DFT results

TaSSe, sheet, +1% uniaxial strain along a shortest lattice vector by GGA-PBEsol (remark: doubtful) -> vacuum work function 5.77 eV
MoReS<sub>4</sub>, sheet, +4.5% in-plane biaxial strain by r²SCAN -> vacuum work function 4.68 eV
WMoTe4, sheet by GGA-PBEsol -> vacuum work function 4.47 eV
HfZrS2Te2, sheet, +1.5% uniaxial strain in its plane, at right angles to a shortest lattice vector by r²SCAN (remark: doubtful) -> vacuum work function 5.04 eV
Re<sub>2</sub>S<sub>2</sub>SeTe, sheet, fixed W<sub>2</sub>S<sub>2</sub>SeTe cell by DFT-LDA (remark: doubtful) -> vacuum work function 4.69 eV
TiSSe, sheet, +4% uniaxial strain in its plane, at right angles to a shortest lattice vector by r²SCAN -> vacuum work function 5.54 eV
TiSn3Se8, sheet by v2-sregTM -> vacuum work function 5.81 eV
TaMoS<sub>2</sub>Se<sub>2</sub>, sheet, uniaxial strain ε<sub>xx</sub> = +2%, x ∥ shortest lattice vector by DFT-LDA (remark: doubtful) -> vacuum work function 6.09 eV
ZrSnS<sub>2</sub>Se<sub>2</sub>, sheet, -1% in-plane biaxial strain by GGA-PBEsol (remark: doubtful) -> vacuum work function 6.01 eV
ZrReS<sub>4</sub>, sheet by r²SCAN -> vacuum work function 6.01 eV
FeCoPI, sheet, +2% in-plane biaxial strain by rSCAN (remark: doubtful) -> vacuum work function 3.17 eV
WTiSeS<sub>3</sub>, sheet by r²SCAN (remark: doubtful) -> vacuum work function 5.95 eV
WReSeS<sub>3</sub>, sheet by r²SCAN (remark: doubtful) -> vacuum work function 4.25 eV
NbSeTe, sheet by r²SCAN (remark: doubtful) -> vacuum work function 5.18 eV
HfS$_2$Se$_2$Ta, nanosheet by r²SCAN -> vacuum work function 5.04 eV
ordered NbS<sub>1.5</sub>Te<sub>0.5</sub>, sheet by HSE (remark: doubtful) -> vacuum work function 6.01 eV
zirconium silicon telluride, sheet, uniaxial strain ε<sub>xx</sub> = +3%, x ∥ shortest lattice vector by r²SCAN -> vacuum work function 4.89 eV
AmOBr, sheet, +1.5% biaxial strain in its plane by TM (remark: doubtful) -> vacuum work function 5.23 eV
HfZrTaS6, sheet, +2.4% biaxial strain in its plane by r²SCAN+rVV10 (remark: doubtful) -> vacuum work function 5.24 eV
tantalum disulfide, sheet, uniaxially strained in-plane by +2.4%, normal to a shortest lattice vector, remaining dimensions unchanged by DFT-LDA -> vacuum work function 6.24 eV
Au<sub>3</sub>Ga<sub>3</sub>Se<sub>4</sub>Te<sub>2</sub>, sheet, fixed In<sub>3</sub>Ga<sub>3</sub>Se<sub>4</sub>Te<sub>2</sub> cell by r²SCAN (remark: doubtful) -> vacuum work function 5.57 eV
chromium diselenide, sheet by GGA-PBEsol (remark: not the ground state) -> vacuum work function 5.39 eV
niobium disulfide, sheet by WC -> vacuum work function 5.28 eV
GeInGaTe4, sheet by r²SCAN (remark: doubtful) -> vacuum work function 5.27 eV